Calculated properties

La2HfIr4Si3 (P-4m2) by r²SCAN → cell volume per atom 18.6 Å³ per atom
Ba$_{2}$In$_{2}$Ga (C2/m, monoclinic) by r²SCAN → cell volume per atom 35.9 Å³ per atom
GdIr$_{4}$B$_{4}$ (P4$_{2}$/n, tetragonal) by r²SCAN → cell volume per atom 12.8 Å³ per atom
SrMg2InSn2 (P-3m1) by r²SCAN → cell volume per atom 27.4 Å³ per atom